LAK with a full core hole on r2SCAN geometries predicts that a hydroxyl's O at interstitial H (charge +1) in amorphous indium gallium zinc oxide with an atomic ratio of In:Ga:Zn = 4:1:1 (remark: such values missed their lab check; a learned potential made the glass; some sites aren't minima in HSE06; some sites include a lasting rearrangement of the glass) has a shift of the intensity-weighted mean energy of the oxygen K-edge absorption from the same atom's defect-free value, averaged across the 6 sites where the absorber is bound to 2 In and 1 Zn of 1.03 eV and an O K-edge XANES centre-of-gravity shift relative to the defect-free host at the same atom, averaged over the 11 sites coordinated by 3 In of 1.00 eV. r2SCAN with a full core hole gives a hydroxyl's O at interstitial H (charge +1) in amorphous Ga-Zn oxide (Ga:Zn = 1:5) (remark: such values missed their lab check; a learned potential made the glass; some sites include a lasting rearrangement of the glass) a change in centroid energy of an atom's O K-edge absorption on introducing the defect, average of 28 sites of 0.86 eV, an O K-edge absorption centroid shift relative to the same atom without the defect, minimum over 28 sites of 0.53 eV, a shift in the center of gravity of the O K-edge absorption spectrum relative to the same atom in the defect-free structure, highest value among 28 sites of 1.36 eV, a 1σ scatter of the O K-edge XAS center-of-gravity shift over 28 sites of 0.22 eV, a shift of the intensity-weighted mean energy of the oxygen K-edge absorption from the same atom's defect-free value, averaged across the 5 sites where the absorber is bound to 1 Ga and 2 Zn of 0.86 eV and an O K-edge XANES centre-of-gravity shift relative to the defect-free host at the same atom, averaged over the 19 sites coordinated by 3 Zn of 0.84 eV. r2SCAN with a full core hole gives the O atom (of those within 4 Å) whose 1s level changes most at an O vacancy (charge 0) in amorphous ternary oxide containing indium and zinc in a mole ratio of 5 to 1 (remark: such values missed their lab check; a learned potential made the glass; most sites may ionize in a larger cell; some sites aren't minima in HSE06; some sites include a lasting rearrangement of the glass) a shift of the intensity-weighted mean energy of the oxygen K-edge absorption from the same atom's defect-free value, averaged across the 8 sites where the absorber is bound to 3 In and 1 Zn of -0.02 eV and an O K-edge XANES centre-of-gravity shift relative to the defect-free host at the same atom, averaged over the 4 sites coordinated by 4 In of -0.29 eV.